We ran PBE on a neutral S interstitial in Mg3CdS4 [Pm-3m] (32-atom cell, from the pure elements) (remark: doubtful) and found that its defect formation energy is 1.8 eV.
When orthorhombic ordered In0.75Ga0.25P [Amm2] is calculated with PBEsol, the Debye temperature from elastic constants is 318.9 K.
When cubic TiCo [Pm-3m] is calculated with r2SCAN (remark: doubtful), the magnetic moment is 0.4 Bohr magnetons per atom.
When rhombohedral NaLiTa2O6 [R3] is calculated with MACE-MPA-0 (machine-learned potential), the B_0 is 103 GPa.